Calculated properties

1. calcium dichloride, (001) thin film, about 10 Å thick: HSE06@PBE IP 7.8 eV
2. TiPt₃SSe₇ [Pm, No. 6], S(Pt)⁰ (next to 2 S and 4 Se), 24-atom cell, from the pure elements: SevenNet-l3i5 (machine-learned potential) (remark: doubtful: it includes the strain energy of another functional's geometry) ΔEf 2.2 eV
3. W2Mo [I4/mmm]: PBEsol cell volume per atom 16 Å³ per atom
4. Ga₃AsSb₂ [Cmc2₁, No. 36]: MACE-MPA-0+D3(BJ) (machine-learned potential) cell volume per atom 27 Å³ per atom
5. 2H-metallic silver(0001), 7.2 Å film: PBE (remark: doubtful) density of states within about 0.2 eV of the Fermi energy 0.308 states/eV per atom
6. HfGe [P-3m1], As substituting for Ge, 5.56% As: PBE density of states within about 0.4 eV of the Fermi energy 0.660 states/eV per atom
7. InSbSe₃, Se(Sb)⁰ in a sheet, 20-atom cell, from the pure elements: PET-OMat-S (machine-learned potential) ΔEf 1.4 eV
8. zirconium(IV) silicate(100) [I4̄m2, No. 119], 5.6 Å film: PBEsol IP 5.9 eV